First-principles data

## AlN, vacancy–beryllium defect pair (V_N–Be_Al), charge +1, spin 1/2, about Cs symmetry, nucleus: Be with 3 N at 1.70 Å, part of the defect, 3.61 Å from the atom with the most spin
PBEsol on HSE06 geometries results
isotropic ⁹Be hyperfine coupling a: 0.06 MHz
axial ⁹Be hyperfine coupling b (A∥ = a + 2b): -0.45 MHz
quadrupole coupling eQVzz/h of ⁹Be: 2.02 MHz
net spin on the atom (in its Voronoi cell): 0.053 electrons